Simulation summary

When LiMg2 [P-3m1] is calculated with GGA-PBE, the near-Fermi-level density of states (DOS, window half-width ≈ 0.2 eV) is 0.438 states/eV per atom.
When WReO6 [P4/mmm] (-3% biaxial strain in the (110) plane) is calculated with GGA-PBE, the near-Fermi-level density of states (DOS, window half-width ≈ 0.2 eV) is 0.160 states/eV per atom and the mean in-plane stress (negative in compression) is -14.64 GPa.
We ran GGA-PBE on an isolated sheet of MoNbS4 (uniaxial strain of +1.5% in the sheet plane, transverse to the shortest primitive vector) and found that its near-Fermi-level density of states (DOS, window half-width ≈ 0.2 eV) is 0.473 states/eV per atom.
When ordered CoNiGe0.5Si1.5 [Pm] (in the Co2Pt2GeSi3 lattice) is calculated with GGA-PBE, the near-Fermi-level density of states (DOS, window half-width ≈ 0.2 eV) is 0.414 states/eV per atom.
We ran revPBE on HfPt6Si2 [P-6] (under an applied pressure of 9 GPa) and found that its near-Fermi-level density of states (DOS, window half-width ≈ 0.2 eV) is 0.186 states/eV per atom.
When Pd2Pt [I4/mmm] is calculated with GGA-PBE, the near-Fermi-level density of states (DOS, window half-width ≈ 0.2 eV) is 2.102 states/eV per atom.
We ran PBEsol+U on SeMoO6 [P4/mmm] (in the WMoO6 lattice) and found that its near-Fermi-level density of states (DOS, window half-width ≈ 0.2 eV) is 0.546 states/eV per atom.
When Zr4SiGe3 [Pmm2] is calculated with r2SCAN meta-GGA, the near-Fermi-level density of states (DOS, window half-width ≈ 0.2 eV) is 0.296 states/eV per atom.
We ran SCAN on CuAuTi2 [P4mm] and found that its near-Fermi-level density of states (DOS, window half-width ≈ 0.2 eV) is 0.531 states/eV per atom and its Fermi velocity averaged over the Fermi surface is 4.018 10⁵ m/s.
When CuZn2GaSe4 [R3m] (+2% biaxial strain in the (0001) plane, other dimensions held) is calculated with DFT-LDA, the near-Fermi-level density of states (DOS, window half-width ≈ 0.2 eV) is 0.216 states/eV per atom, the strain energy is 8.729 meV/atom and the mean in-plane stress (negative in compression) is 3.011 GPa.
When ordered AgGaS0.5Se1.5 [P3m1] is calculated with PBE+D3(BJ), the near-Fermi-level density of states (DOS, window half-width ≈ 0.2 eV) is 0.287 states/eV per atom.
We ran GGA-PBEsol on ZnAgZrC2 [I-4m2] (under an applied pressure of 1.5 GPa) and found that its near-Fermi-level density of states (DOS, window half-width ≈ 0.2 eV) is 0.430 states/eV per atom.
We ran revTPSS on NbSi4C5 [I-4m2] (uniaxial strain ∥ [001]: +1%) and found that its near-Fermi-level density of states (DOS, window half-width ≈ 0.2 eV) is 0.268 states/eV per atom.
When GaVCSn [P3m1] is calculated with GGA-PBEsol, the near-Fermi-level density of states (DOS, window half-width ≈ 0.2 eV) is 0.630 states/eV per atom, the Fermi velocity averaged over the Fermi surface is 2.498 10⁵ m/s and the maximum local spin moment is 0.000 μ_B.
When NbAlCr2Se6 [R3] is calculated with GGA-PBEsol, the near-Fermi-level density of states (DOS, window half-width ≈ 0.2 eV) is 0.319 states/eV per atom, the spin polarization P close to the Fermi level is -52.20 % and the maximum local spin moment is 2.663 μ_B.
We ran r2SCAN meta-GGA on ordered Ba0.5Ca0.5 [Pm-3m] and found that its near-Fermi-level density of states (DOS, window half-width ≈ 0.2 eV) is 1.690 states/eV per atom and its Fermi velocity averaged over the Fermi surface is 2.314 10⁵ m/s.
When IrCo3 [Cmc21] is calculated with PW91, the near-Fermi-level density of states (DOS, window half-width ≈ 0.2 eV) is 1.149 states/eV per atom, the spin polarization P close to the Fermi level is -17.22 % and the maximum local spin moment is 1.763 μ_B.
When Al2Co3Ti [P-3m1] is calculated with GGA-PBE, the near-Fermi-level density of states (DOS, window half-width ≈ 0.2 eV) is 0.562 states/eV per atom, the spin polarization P close to the Fermi level is 65.48 % and the maximum local spin moment is 0.415 μ_B.
We ran GGA-PBE on TaNbP2 [Pmm2] (+1.8% shear strain between [001] and [010]) and found that its near-Fermi-level density of states (DOS, window half-width ≈ 0.2 eV) is 0.180 states/eV per atom.
When Ir ((111) biaxial strain, ε∥ = +1.5%, ε⊥ = 0) is calculated with DFT-LDA, the near-Fermi-level density of states (DOS, window half-width ≈ 0.2 eV) is 0.934 states/eV per atom, the Fermi velocity averaged over the Fermi surface is 7.799 10⁵ m/s, the strain energy is 18.26 meV/atom and the mean in-plane stress (negative in compression) is 13.50 GPa.
When Hf2NbVSi4 [Pmmm] is calculated with DFT-LDA, the near-Fermi-level density of states (DOS, window half-width ≈ 0.2 eV) is 0.602 states/eV per atom.
When Mn2SiB [Pmn21] is calculated with GGA-PBEsol, the near-Fermi-level density of states (DOS, window half-width ≈ 0.2 eV) is 0.547 states/eV per atom, the spin polarization P close to the Fermi level is -51.01 % and the maximum local spin moment is 1.774 μ_B.
We ran GGA-PBEsol on Zn2Si2C3 [R3m] and found that its near-Fermi-level density of states (DOS, window half-width ≈ 0.2 eV) is 0.167 states/eV per atom.
When Si4GeC3 [P-43m] (uniaxially strained by +1% along [111], zero transverse strain) is calculated with optB86b-vdW (remark: doubtful), the near-Fermi-level density of states (DOS, window half-width ≈ 0.2 eV) is 0.110 states/eV per atom.
When K2TiMoO6 [P4/mmm] is calculated with r2SCAN meta-GGA, the near-Fermi-level density of states (DOS, window half-width ≈ 0.2 eV) is 0.092 states/eV per atom.
We ran r2SCAN meta-GGA on TlAg2Li [I4/mmm] (in the LiPd2Tl lattice) and found that its near-Fermi-level density of states (DOS, window half-width ≈ 0.2 eV) is 0.257 states/eV per atom and its Fermi velocity averaged over the Fermi surface is 12.91 10⁵ m/s.
We ran optB88-vdW on TaWCrC [P-3m1] and found that its near-Fermi-level density of states (DOS, window half-width ≈ 0.2 eV) is 0.833 states/eV per atom.
We ran DFT-LDA on NiPdPtMn [Pmmm] (applied [001]–[100] shear of +5.4%) and found that its near-Fermi-level density of states (DOS, window half-width ≈ 0.2 eV) is 1.033 states/eV per atom, its Fermi velocity averaged over the Fermi surface is 2.963 10⁵ m/s, its spin polarization P close to the Fermi level is 18.36 %, its maximum local spin moment is 3.233 μ_B, its strain energy is 15.35 meV/atom and its shear component of the stress tensor is 7.192 GPa.
We ran GGA-PBEsol on Pd2Co5 [C2/m] and found that its near-Fermi-level density of states (DOS, window half-width ≈ 0.2 eV) is 1.049 states/eV per atom, its spin polarization P close to the Fermi level is -70.82 % and its maximum local spin moment is 1.783 μ_B.
We ran GGA-PBE on GaMo6As [Pm-3] (in the Mo6GaSb lattice) and found that its near-Fermi-level density of states (DOS, window half-width ≈ 0.2 eV) is 0.513 states/eV per atom.
When AlInO3 [Pm-3m] is calculated with revTPSS, the near-Fermi-level density of states (DOS, window half-width ≈ 0.2 eV) is 0.219 states/eV per atom.
When ordered NiGe0.25Si0.75 [R3] (+1% isotropic strain within the (0001) plane) is calculated with DFT-LDA, the near-Fermi-level density of states (DOS, window half-width ≈ 0.2 eV) is 0.330 states/eV per atom, the strain energy is 1.839 meV/atom and the mean in-plane stress (negative in compression) is 2.526 GPa.